Simulation summary

| crystal | space group | case | method | remark | a<sub>iso</sub>(⁹¹Zr) [MHz] |
|---|---|---|---|---|---|
| monoclinic ZrO<sub>2</sub> | P2<sub>1</sub>/c | La substituting for Zr paired with C substituting for O, charge 0, spin 1/2, on the O site with 4 Zr at a mean 2.21 Å, about C1 symmetry, nucleus: Zr with 6 O at 2.02 to 2.39 Å and 1 C at 2.15 Å, 2.15 Å from the atom with the most spin | hybrid DFT (HSE06) | the isotropic part is numerically unsure by about 3 MHz; the isotropic part lacks core polarization | 9.93 |
| HfZrO4 | Pc | Sc on Hf's site next to a vacancy of O, polar orthorhombic phase, Hf and Zr in alternate (001) planes, charge 0, spin 1/2, on the O site with 2 Hf and 1 Zr at a mean 2.11 Å, about C1 symmetry, nucleus: Zr with 6 O at 2.02 to 2.22 Å, with the most spin | r²SCAN on HSE06 geometries | the isotropic part is numerically unsure by about 3 MHz; the isotropic part lacks core polarization; in a test radical the isotropic part was over 25% off the all-electron value | -68.0 |